Calculations on trigonal Li3NdBi2 (No. 164) with r²SCAN yield a plasma energy of 0.54 eV, an rms electron group velocity at E_F of 3.15 ×10⁵ m/s, a ρ_0 × λ of 574 ×10⁻¹⁶ Ω m², a smallest intraband plasma frequency of 0.43 eV, a highest plasma frequency ω_p in any direction of 0.71 eV and a ρλ product along the best axis of 396 ×10⁻¹⁶ Ω m².
Calculations on tetragonal Ca2Cu3AgP4 (No. 115) with r²SCAN yield a plasma energy of 4.19 eV, an rms electron group velocity at E_F of 5.68 ×10⁵ m/s, a ρ_0 × λ of 18.0 ×10⁻¹⁶ Ω m², a smallest intraband plasma frequency of 2.22 eV, a highest plasma frequency ω_p in any direction of 4.89 eV and a ρλ product along the best axis of 13.5 ×10⁻¹⁶ Ω m².
With r²SCAN, we obtain for Ca2IrCu (P4/mmm) a plasma energy of 4.43 eV, an rms electron group velocity at E_F of 7.48 ×10⁵ m/s, a ρ_0 × λ of 19.8 ×10⁻¹⁶ Ω m², a smallest intraband plasma frequency of 4.36 eV, a highest plasma frequency ω_p in any direction of 4.46 eV and a ρλ product along the best axis of 19.2 ×10⁻¹⁶ Ω m².
Calculations on hexagonal La2Ni7Ga12 (No. 174) with r²SCAN yield a plasma energy of 3.16 eV, an rms electron group velocity at E_F of 4.69 ×10⁵ m/s, a ρ_0 × λ of 24.0 ×10⁻¹⁶ Ω m², a smallest intraband plasma frequency of 1.91 eV, a highest plasma frequency ω_p in any direction of 4.76 eV and a ρλ product along the best axis of 11.1 ×10⁻¹⁶ Ω m².